Calculated properties

formula & case & theory & remark & O K-edge σ_abs at peak 1 of 2 [Mb] & absolute height of the 2nd of 2 peaks in the oxygen K-edge absorption spectrum [Mb] \\
\hline
amorphous InGaZnO4 of low density (4.75 g/cm³) & O atom (neighbours Ga at 1.83 Å (which has 4 O), Ga at 1.84 Å (4 O), Zn at 1.99 Å (4 O)), defect-free, quenched sample 1, 1 eV broadening, energy scale calibrated to ZnO's measured peak & r²SCAN with a full core hole & not checked against measurements; a learned potential made the glass & 1.25 & 0.39 \\